First-principles data

## PdLaO₃ (Pnma, #62), r2SCAN structure, axes c < a < b
DFT-HSE06 results
Sharvin conductance per unit area through the (111) plane: 0.398 ×10¹⁵ S/m²

## bare Mo(110) slab, reaction Mo(CO)6 → Mo(CO)5* + CO* at a full inhibitor layer of (dimethylamino)trimethylsilane (bound by SiMe3(NMe2) → SiC5H14N* + ½ H2; 2.0 per nm²), 1.54 nm² cell
rev-vdW-DF2//r2SCAN+rVV10 results
remark: not checked against measurements; from a constrained structure, not a true saddle; the inhibitors move aside, over an unknown barrier; the top may be a constrained point on the way into the layer
energy of the transition state with respect to the separated reactants: 0.58 eV
change in transition-state energy on inhibition, inhibited minus uninhibited, most favourable site on each surface: 5.21 eV

## Si(001)-(2×1):H surface, apart from the reacting sites, reaction BH3(g) → BH2* + H* (dissociative adsorption) at the two atoms of one dimer (bare Si and bare Si), 2.36 nm² cell
rev-vdW-DF2//r2SCAN+rVV10 results
remark: r2SCAN+rVV10 missed its lab check on barriers; a higher saddle may lie on the way; the saddle covers only a later part of the step
reaction barrier referenced to the starting point of the path: 0.04 eV
E_TS − E(separated reactants): -2.02 eV
activation energy of the reverse reaction: 0.07 eV

## Si-terminated TiSi(210) (lattice parameters b < c < a) covered with atomic titanium, 0.97 nm² cell
rev-vdW-DF2 results
remark: lies above a mixture of thinner and denser layers in rev-vdW-DF2
work function at a coverage of 4.1 per nm²: 3.46 eV
Δq_Bader per adsorbate (mean, negative for electron gain) at 4.1 nm⁻²: 0.43 e

## Al-terminated Al₃Ti(110) with one Ti atom 1.3 Å below the surface replaced by Si, Si relaxes off the site
RPBE on rescaled rev-vdW-DF2 geometries results
remark: the same calculation in rev-vdW-DF2 missed its lab check on pure metals
energy to replace one titanium atom with silicon using the elemental solids as reservoirs: 2.27 eV
segregation energy ΔE_seg referenced to a like site 4.0 Å beneath the surface (negative values favour this site): 0.26 eV

## bare W(110) slab, tetrakis(dimethylamido)molybdenum adsorbed on a full inhibitor layer of butanethiol (bound by BuSH → C4H9* + S* + ½ H2; 2.7 per nm²), less one molecule per cell,, 1.48 nm² cell
r2SCAN+rVV10 results
remark: not checked against measurements; it binds more strongly between the inhibitors
molecular ΔE_ads (negative for binding): -1.18 eV

## Cu₂O(100) with 5.6×10¹⁴ cm⁻² bridging OH (copper native oxide model), MoCl5 adsorbed on a full inhibitor layer of butylphosphonic acid (bound by BuPO3H2 + OH* → PC4H10O3* + H2O; 5.6 per nm²), less one molecule per cell,, 1.43 nm² cell, gas at 10 Pa
transition-state theory on rev-vdW-DF2//r2SCAN+rVV10 results
remark: not checked against measurements; its electronic state is in doubt; the adsorbed precursor is ionized, so this holds only at about one per cell; the reference layer relaxed to a lower form; with estimated vibrations
log10(equilibrium coverage) of the molecularly adsorbed species at 400 °C, as a fraction of sites and with reactions neglected: -6.3

## an O vacancy near the interface of SiO2 on the polar faces of 4H-SiC, 3.1 Å into the amorphous SiO2 from interface 1, the Si face, (0001), of 4H-SiC against SiO2, total charge 0, reaction: Si-Si + H2 → Si-H + H-Si
HISS + transition-state theory with a kT/h prefactor results
remark: one path at one site in one model; not checked against measurements
log10 of the ZPE-corrected forward rate constant in s⁻¹ at 125 °C: -10.9
log10 of the ZPE-corrected forward rate constant in s⁻¹ at 400 °C: -1.0
common logarithm of the zero-point-corrected back-reaction rate in s⁻¹ at 125 °C: -21.0
common logarithm of the zero-point-corrected back-reaction rate in s⁻¹ at 400 °C: -6.9

## polar orthorhombic (Pca21) HfO2 with Y on 3.12% of the cation sites and F on 1.56% of the anion sites, stress-free, one quasi-random Hf31YO63F cell, uniform polarization reversal with the polar and spacer layers swapping roles
DFT-r2SCAN results
remark: not checked against measurements
energy of the switched state relative to the initial state, with the dopant sites unchanged: 15.7 meV per formula unit
ferroelectric polarization P_s along c, half of the total reversal 2P_s: 50.7 μC/cm2

## amorphous In-Ga-Zn oxide (In:Ga:Zn = 5:1:3), H atom (neighbours In at 1.79 Å (which has 5 O), In at 2.38 Å (5 O); nearest O at 2.79 and 2.96 Å) at an O vacancy holding two H (charge 0; as two H on metals; the missing O was bonded to 3 In and 1 Zn; nearest metals In at 2.0 Å, In at 2.5 Å, Zn at 2.5 Å, In at 2.7 Å and In at 2.8 Å)
LAK on r2SCAN geometries results
remark: such values missed their lab check, which had only other elements; a learned potential made the glass; includes a lasting rearrangement of the glass
C_Q (e²qQ/h) of ²H: 0.057 MHz
quadrupolar asymmetry parameter η_Q: 0.12

## gas-phase dissociative ionization e⁻ + Mo(C2Me2)(CO)4 → Mo(CO)4 + MeC≡CMe⁺ + 2 e⁻, C2Me2: 2-butyne
B2GP-PLYP-D3(BJ)//ωB97X-D3(BJ) results
remark: not checked against measurements
0 K thermochemical limit for the reaction: 11.20 eV

## NO/TiN(100), clean surface, coverage 0.86 per nm², intact
r2SCAN+rVV10 results
remark: this method missed its lab check
binding energy to the surface (negative if bound): -2.12 eV

## Si(001)-(2×1):H, neutral Pb atom on Si's site, 2.36 nm² cell
r2SCAN+rVV10 results
Hirshfeld charge of the Pb atom (in the sixth atomic layer): 0.07 e
Hirshfeld charge of the Pb atom (in the ninth atomic layer): 0.07 e

## phosphosilicate glass with one P to eight Si (modelled as Si32P4O74), reaction Si-O + NH3 → Si-NH2 + H-O of one molecule with one Si-O bond, at one 1.63 Å bond picked for a low transition state and for a low product, with the attacked Si bonded to 4 O, and the leaving O to 1 P and 1 Si at an angle of 155° to the bond
PBE0-D3(BJ) on r2SCAN+rVV10 geometries results
remark: not checked against measurements; the glass is a bond-switching model
ΔE(free molecule + empty glass → pre-reaction complex): -0.72 eV

## AlH(CH₃)Cl(a) → AlH(CH₃)(a) + Cl(a) on NiAl(110)-Al/Ni
rev-vdW-DF2 results
aluminum-chlorine distance in the activated complex (bond being broken): 4.12 Å
magnitude of the imaginary vibrational wavenumber at the saddle point, slab kept rigid: 87 1/cm
net atomic Bader charges summed over the adsorbate in the transition state: -0.02 e
ΔE_ZPE‡ for the forward reaction: -0.02 eV

## TaN(001)/a-HfO₂/TaN(001) stack with 4.8 extra O atoms per nm², Ta atom (bonded to 6 N at 2.20 to 2.28 Å; 4.4 Å into the electrode from the electrode's outer plane) in a stack
r2SCAN ΔSCF results
remark: atoms' shifts narrowly missed their lab check; one small model of the interface; the stack has a lower, rebuilt form
Fermi-referenced Ta 4f binding energy of the solid minus the vacuum-referenced value for TaF₅ gas: -11.88 eV
Ta 4f core-level shift (CLS) with respect to the mean line inside the electrode: -0.02 eV

## α-cristobalite SiO2(101) with 4.9 single silanols per nm², reaction O-WF5* + NH3 → O-WF4(NH2)* + HF (co-reactant's ligand exchange; following O-H* + WF6 → O-WF5* + HF; the grafted W is bonded to one O of the surface), 1.63 nm² cell
ωB97M-V//r2SCAN+rVV10 results
remark: r2SCAN+rVV10 missed its lab check on barriers; a higher saddle may lie on the way; a lower path may exist
transition-state energy relative to the adsorbed state: 1.23 eV
E_TS − E(separated reactants): 0.42 eV
reverse barrier relative to an intermediate state: 0.51 eV

## N-doped amorphous Ga-Zn-O (one N_O, Ga:Zn = 1:2), at an O site originally bonded to Ga at 1.92 Å, Zn at 1.96 Å, Zn at 1.99 Å, Zn at 2.09 Å
HISS results
remark: a learned potential made the glass; not checked against measurements, and a related check on crystals missed; one site in one model
energy of reaction of ½N₂ with the oxygen vacancy of charge 0 to give a filled site of charge -1 (Fermi level at the bottom of the conduction band, negative if energetically favourable): -0.28 eV
energy of reaction of ½N₂ with the oxygen vacancy of charge +2 to give a filled site of charge -1 (Fermi level at the bottom of the conduction band, negative if energetically favourable): -1.72 eV

## gas-phase reaction Nb(OMe)5 + H2O → Nb(OH)(OMe)4 + MeOH
PBE0-D3(BJ) results
remark: not checked against measurements
ΔH_298K for the reaction: 5.0 kJ/mol
reaction entropy change at 298 K, 1 bar: 9 J/(mol K)

## β-silicon nitride (P6₃/m, #176), Y substitutional on Si, charge +1, spin 1, about Cs symmetry, nucleus: N with 3 Si at 1.74 to 1.78 Å, 2.78 Å from the atom with the most spin, mean of 2 alike
DD-PBE0 on HSE06 geometries results
a_iso(¹⁴N): 3.97 MHz
dipolar hyperfine coupling T of ¹⁴N (A∥ = A_iso + 2T): 3.09 MHz
¹⁴N nuclear quadrupole coupling constant: -1.37 MHz
Voronoi spin population of the atom: 0.105 electrons

## a-In–Ga–Zn–O with cation ratio In:Ga:Zn = 1:3:2, Ga atom (neighbours O at 1.79, 1.82 and 1.84 Å; nearest metal Ga at 2.67 Å; 1.87 Å from the defect) at an O vacancy (charge +1; the missing O was bonded to 2 Ga and 1 Zn; nearest metals Ga at 1.9 Å, Ga at 1.9 Å, Zn at 2.8 Å, Ga at 3.2 Å and Ga at 3.3 Å)
DFT-r2SCAN results
remark: not checked against measurements; a learned potential made the glass; this method's Ga and In couplings were 30 to 70% too small in two measured radicals; the isotropic part lacks core polarization; this form is never the stable one in HSE06
⁶⁹Ga Fermi-contact hyperfine constant: 589 MHz
principal value of A(⁶⁹Ga) with the smallest magnitude: 531 MHz
intermediate-magnitude principal component of the gallium-69 hyperfine interaction: 534 MHz
⁶⁹Ga hyperfine principal value (largest in magnitude): 702 MHz

## clean (001) surface of monoclinic HfO₂, ordered monolayer of the thiol C11H24S (R-SH → RS* + H*, R = undecyl, H* on a surface anion)
BEEF-vdW on rev-vdW-DF2 geometries results
remark: this kind of calculation missed its lab check; at one density or more, includes a rearrangement of the surface
molecular surface concentration (2.53 or 3.79, whichever has the lower energy per molecule): 2.53 molecules/nm²

## polar orthorhombic (space group No. 29) ZrO₂ with Sn on 3.12% of cation sites and uncompensated V_O on 1.56% of the O sublattice, stress-free, one quasi-random Zr31SnO63 cell, uniform polarization reversal with the polar and spacer layers swapping roles
DFT (LDA) results
remark: the same calculation in r2SCAN+rVV10 missed its lab check; real films switch at far lower fields
intrinsic coercive field from max. dE/dP along the path, forward switching: 9.4 MV/cm
intrinsic E_c from the steepest slope of the path (backward): 7.3 MV/cm

## Ruddlesden-Popper-type Sr₄Ti₃O₁₀ with 2 La and 2 Al substituting for Sr and Ti, respectively, per 2 formula units, lowest arrangement found, stress-free, space group C2, the ideal Ruddlesden-Popper cell's axes a ≤ b
r2SCAN+rVV10 results
remark: not checked against measurements; functionals disagree on whether it's polar; includes local shifts around the defects
average Ti polar off-centering along a: 0.000 Å
b component of the average Ti polar displacement: 0.000 Å
average Ti polar off-centering along c: 0.014 Å
ionic polarization calculated from formal charges: 1.5 μC/cm2

## initially bare monoclinic ZrO2(-111), after adsorbing 6.8 HBr per nm², removal of one surface atom as ZrBr4(g), 1.33 nm² cell
RPBE//r2SCAN+rVV10 results
remark: not checked against measurements; a rebuilt layer, which a real surface needn't reach; an upper bound
removal energy at the easiest site found, with any ligands taken from the surface: 0.17 eV

## indium gallium oxide (amorphous, 3 In per 1 Ga), In atom (bonded to 6 O; 2.88 Å from the defect) at interstitial H (charge -1; as a hydroxyl; nearest metals In at 2.7 Å, In at 2.7 Å, In at 2.7 Å, In at 2.8 Å and In at 2.9 Å)
DFT-r2SCAN results
remark: such values missed their lab check, which had only other elements; a learned potential made the glass; it may ionize in a larger cell; metals trap two of the electrons, and in HSE06 such forms are almost never as stable as charge +1
¹¹⁵In nuclear quadrupole coupling constant (C_Q): 155 MHz
quadrupolar asymmetry parameter η_Q: 0.85

## 2H-MoSe₂ (P63/mmc) with a substitutional P_Se density of 6.7×10²⁰ cm⁻³ (2.08% of the Se sublattice), bulk layered crystal, periodic array of neutral dopants, at the undoped r2SCAN+rVV10 lattice, no spin-orbit coupling
r2SCAN on r2SCAN+rVV10 geometries results
remark: the same calculation in HSE06 missed its lab check
computed band gap change of the undoped host at the same hole concentration in a jellium background: 0.009 eV

## 3C-SiC (F-43m), B on Si's site, 3C polytype, charge 0, spin 1/2, about C3v symmetry, nucleus: Si with 4 C at 1.88 to 1.91 Å, 4.9 Å from the atom with the most spin, mean of 3 alike
DD-PBE0 on HSE06 geometries results
remark: the isotropic part lacks core polarization
²⁹Si isotropic hyperfine coupling constant: -4.11 MHz
A_dip(²⁹Si) (A∥ = A_iso + 2A_dip): -2.35 MHz

## the gas-phase dissociation TiCl2(OMe)2⁻ → TiCl2(OMe) + OCH3⁻
ωB97M-V//ωB97X-D3(BJ) results
remark: not checked against measurements
0 K dissociation energy: 4.15 eV

## Ti₇P₄ (C2/m, #12)
rev-vdW-DF2 results
shortest P-P interatomic distance: 3.386 Å
closest P-Ti contact: 2.408 Å
shortest Ti-Ti interatomic distance: 2.771 Å

## initially bare cubic TaN(100), after replacing 2.6 N per nm² by O, 0.77 nm² cell
RPBE//r2SCAN+rVV10 results
remark: a rebuilt layer, which a real surface needn't reach; r2SCAN+rVV10's magnetism here may be an artefact; the starting surface has a lower form
surface work function: 4.56 eV
work-function difference, modified minus unmodified surface: 1.62 eV

## CH₃I on the γ-TiAl(110) surface terminated by Al
optB88-vdW//rev-vdW-DF2 results
remark: the same calculation in rev-vdW-DF2 missed its lab check on binding energies
adsorption free energy in the harmonic approximation at 200 °C and 10 Pa: 0.62 eV
adsorption free energy in the harmonic approximation at 300 °C and 10 Pa: 0.84 eV
adsorption free energy in the harmonic approximation at 400 °C and 10 Pa: 1.05 eV